DFT results

Within r2SCAN+SOC, the La₂Zn₂In(100) surface (P4/mbm, #127) (14.4 Å film) is found to have a calculated VBM–CBM gap of 0.00 eV. In₄AlN₃P₂ (R3m, #160) was studied in DFT-HSE06, where its calculated VBM–CBM gap equals 0.00 eV. Within DFT (LDA), Sc₄SbBi₃ (P2/c, #13) is found to have a calculated VBM–CBM gap of 0.00 eV. Within DFT-r2SCAN, the Sr₂Ag(001) surface (C2/m, #12) (7.5 Å film) is found to have a calculated VBM–CBM gap of 0.00 eV. NbV₂Mo (P4/mmm, #123) was studied in DFT-r2SCAN, where its calculated VBM–CBM gap equals 0.00 eV. Within DFT-HSE06, the RhPt₂Ni₂Al₅(110) surface (P4/mmm, #123) (8.3 Å film) is found to have a calculated VBM–CBM gap of 0.00 eV. A (110) film of Co2AlSi (about 8 Å thick (on the ordered crystal's own axes), with Ga for the outermost Al) was studied in DFT-HSE06, where its calculated VBM–CBM gap equals 0.00 eV. PbCdBr₂I₂ (C2/m, #12) was studied in N12, where its calculated VBM–CBM gap equals 2.39 eV. FeCo3 (Pm-3m) was studied in DFT-HSE06, where its calculated VBM–CBM gap equals 0.00 eV. Within DFT-HSE06, the (100) surface of Zr2PtSi2 (Immm) (3.8 Å film) is found to have a calculated VBM–CBM gap of 0.00 eV. Within DFT-r2SCAN, the HfZrN₂(112̄0) surface (P6₃/mmc, #194) (4.8 Å film) is found to have a calculated VBM–CBM gap of 0.00 eV. A (001) surface slab of MgIn₈ (about 10 Å thick, with Al for the outermost In) was studied in DFT-HSE06, where its calculated VBM–CBM gap equals 0.00 eV. Within DFT-HSE06, the Ta₃MoSi₂(110) surface (Fmm2, #42) (4.3 Å film) is found to have a calculated VBM–CBM gap of 0.00 eV. Within DFT-HSE06, Cs₅AgO₂Te (P4/mmm, #123) is found to have a calculated VBM–CBM gap of 2.21 eV. CsNa₅Bi₂ (P3m1, #156) was studied in N12-SX (remark: doubtful: the run may have ended in a false, metastable or unconverged electronic or spin state), where its calculated VBM–CBM gap equals 0.17 eV. Within DFT-HSE06, the barium hexafluorotitanate(112̄0) surface (R3̄m, #166) (14.8 Å film) is found to have a calculated VBM–CBM gap of 6.82 eV. RhBi4 (P4/nbm) was studied in r2SCAN+SOC, where its calculated VBM–CBM gap equals 0.00 eV. When RhBi4 (hexagonal) is measured, the band gap is 0 eV (a metal, no gap). Within r2SCAN+SOC, CaPdCuGa (R3m) is found to have a calculated VBM–CBM gap of 0.00 eV. Ba4SSe3 (R-3m) was studied in HISS, where its calculated VBM–CBM gap equals 3.16 eV. Within GAM, the K₂NaCrH₆(110) surface (Fm3̄m, #225) (11.4 Å film) is found to have a calculated VBM–CBM gap of 1.71 eV. Within DFT-HSE06, the Sc₄CoPd₂Zn(101̄0) surface (R3̄m, #166) (6.6 Å film) is found to have a calculated VBM–CBM gap of 0.00 eV. the B3 lithium chloride(110) surface (7.7 Å film) was studied in LAK, where its calculated VBM–CBM gap equals 6.55 eV. In experiments on bulk LiCl (NaCl structure, Fm-3m), the band gap is 9.4 eV. Within DFT-HSE06, CsMnBiCl6 (P312) is found to have a calculated VBM–CBM gap of 4.79 eV. Within DFT (LDA), the Hf₂Pt₂GaBi(110) surface (I4̄2d, #122) (4.5 Å film) is found to have a calculated VBM–CBM gap of 0.00 eV. The (110) surface of Hf2Zn2Ga (Cmmm) (8.0 Å film) was studied in r2SCAN+SOC, where its calculated VBM–CBM gap equals 0.00 eV. Within DFT-r2SCAN, the SrAg₂Zn₂(100) surface (P4/nmm, #129) (6.7 Å film) is found to have a calculated VBM–CBM gap of 0.00 eV. Within DFT-PBEsol, TiW₂Mn (F4̄3m, #216) is found to have a calculated VBM–CBM gap of 0.00 eV. the VPtGa(110) surface (I4mm, #107) (3.9 Å film) was studied in DFT-r2SCAN, where its calculated VBM–CBM gap equals 0.00 eV. Within DFT-HSE06, SrO₃ (Aea2, #41) is found to have a calculated VBM–CBM gap of 4.43 eV. The (100) surface of Ca2LaIr (Pnma) (3.8 Å film) was studied in DFT-r2SCAN, where its calculated VBM–CBM gap equals 0.00 eV. Within DFT-HSE06, CsHg (P1̄, #2) is found to have a calculated VBM–CBM gap of 0.00 eV. The (010) surface of Al2O3 (C2/c) (11.5 Å film) was studied in DFT-HSE06, where its calculated VBM–CBM gap equals 5.30 eV. Experimentally, bulk Al2O3 (phase not stated) has a band gap of 8.8 eV (approximate).